rev-vdW-DF2 gives the transition state for H diffusion into Al/Ru-terminated RuAl(110) (adsorbed H at 10.5 nm⁻² (8/cell), least-bound atom only, rest left on the surface, connecting its best site in the top 2.15 Å with its best site 2.15–4.3 Å into the slab) a h_H above the clean-surface top atomic plane of -2.94 angstrom, a minimum H–Ru interatomic distance of 1.70 angstrom, a minimum H–Al interatomic distance of 1.78 angstrom, a d(H–H) to the nearest other atom of the adlayer of 4.41 angstrom and a Bader charge on H of -0.54 e.

rev-vdW-DF2 predicts that hydrogen interstitial in the subsurface region of Pd(111) (H coverage 15.1 atoms/nm² (9 per cell), most weakly bound atom at its most stable subsurface site within 2.15 Å of the surface, the rest staying adsorbed) has a h_H above the clean-surface top atomic plane of -1.22 angstrom, a minimum H–Pd interatomic distance of 1.91 angstrom, a d(H–H) to the nearest other atom of the adlayer of 3.50 angstrom and a Bader charge on H of -0.02 e.